H2* ⟶ 2 H* on TaSi2(10-12) with Si termination by rev-vdW-DF2 (remark: this method missed its lab check; DFT didn't follow the whole path) → activation energy from the adsorbed reactant 0.57 eV, transition-state energy relative to the gas-phase reactant 0.51 eV
lone titanium (Ti) atom on free-standing pristine monolayer 1H-MoS2, lattice stretched 6% in both in-plane directions, at the saddle point for penetration through the sheet by r2SCAN+rVV10 (remark: the spin state depends on the k-mesh; the highest hop lies on one face, not in the crossing) → Hirshfeld moment on Ti 1.96 μB, total magnetisation 2 μB
acetic acid (HAc) on a bare (10-10)-oriented GaN substrate, coverage 1.01 per nm², reacted: split into C2H3O2 (on Ga) and H (on N), 1 O-H bond opened by HSE06-D3//r2SCAN+rVV10 (remark: not checked against measurements; other products may be lower) → adsorption energy of the reacted state relative to the gas-phase molecule (negative if exothermic) -3.67 eV
dried a-SiO2 with strained, exposed Si atoms and 1.4 free OH groups per nm², C atom (bonded to 2 H and 2 C; one of 2 alike) of intact adsorbed butanal, surface concentration Γ = 0.69 nm⁻² by PBEsol ΔSCF on r2SCAN+rVV10 geometries (remark: its lab check passed, but had no case like this; one small patch, and a learned potential made the glass; the surface is metastable, as it has a lower form; at best metastable, as a reacted form is lower) → C 1s core-electron binding energy (CEBE) from the adsorbate-free substrate's vacuum level on a scale anchored to one measured line 291.86 eV
β-Si3N4(0001) with 6.0 OH and 6.0 NH per nm², after replacing 6.0 OH per nm² by F, 1.50 nm² cell by r2SCAN+rVV10 (remark: the starting surface has a lower form) → ΔV_vac relative to the unmodified surface, referenced to the bulk-like potential in the slab interior -0.33 eV
an isolated pair of neutral Sc and Hg atoms, lowest electronic state found, the interaction energy over the bare nuclei's repulsion by scalar-relativistic r2SCAN (remark: not checked against measurements) → screening function at r = 2.2 Å 0.000121, screening function at r = 2.4 Å 3.88e-05, screening function at r = 2.6 Å 1.48e-06, screening function at r = 2.8 Å -1.71e-05
H2 on TiN(111) with θ(O) = 1 ML in the next N lattice positions and θ(H) = 1/3 ML on top of the O, molecularly adsorbed at 1.08 per nm² by vdW-DF2 (remark: not checked against measurements; an idealized termination) → adsorption energy E_ads (negative = exothermic) -0.09 eV
antipolar orthorhombic (Pbca) ZrO2 with Y on 6.25% of the cation sites, Sc on 6.25% of the cation sites and compensating vacancies on 3.12% of the O sites, stress-free, one quasi-random Zr28Y2Sc2O62 cell by LDA (remark: not checked against measurements) → min(apc, bpc, cpc) 5.026 angstrom, bpc (apc ≤ bpc ≤ cpc) 5.058 angstrom, largest of the three pseudocubic cell lengths 5.187 angstrom
bare Ru(0001), inhibitor layer of (3-aminopropyl)triethoxysilane (bound by APTES → SiC9H22NO3* + ½ H2), 1.57 nm² cell, 0.6 molecules per nm² by r2SCAN+rVV10 → work function (WF) 3.43 eV
a-InGaZnO4, O atom (bonded to 1 In, 1 Ga and 1 Zn; 3.03 Å from the defect) at an O vacancy holding two H (charge 0; as two H on metals; the missing O was bonded to 2 Ga and 1 Zn; nearest metals Ga at 1.7 Å, Ga at 1.9 Å, Zn at 2.0 Å, Zn at 3.8 Å and In at 3.9 Å) by r2SCAN (remark: not checked against measurements; a learned potential made the glass; with the core hole its sign may differ) → O 1s XPS binding energy shift (initial-state approximation) referenced to the mean of all O sites in the defect-free film -0.26 eV, initial-state O 1s core-level shift (CLS) from the same atom's binding energy in the pristine structure 0.02 eV
N on O's site in amorphous In-Ga-Zn oxide (In:Ga:Zn = 2:2:1), at an O site originally bonded to Ga at 1.86 Å, In at 2.09 Å, In at 2.23 Å, Fermi level at the conduction band minimum, against ½N2 and ½O2 by HSE06 (remark: a learned potential made the glass; not checked against measurements, and a related check on crystals missed; a single hole may be bound too weakly; one site in one model) → formation energy in charge state 0 4.49 eV
gaseous SnF4(OH2), name: aquatetrafluorotin by ωB97X-D3(BJ) → ZPE 0.918 eV, lowest harmonic vibrational wavenumber 93 1/cm, highest harmonic vibrational frequency 3884 1/cm